PBEsol ΔSCF on r2SCAN+rVV10 geometries predicts that a surface Ru atom (bonded to 9 Ru, and to O of the adsorbate; level with the adsorbate-free surface's top heavy atom) beside intact adsorbed BuPO3H2 on uncovered (0001) face of ruthenium (surface concentration Γ = 0.63 nm⁻²) (remark: its lab check passed, but had no case like this) has an E_B(Ru 3d5/2) (E_F = 0, calibrated to one experimental line) of 279.89 eV and a binding energy offset of the ruthenium 3d5/2 photoemission peak from the substrate's own peak of -0.11 eV.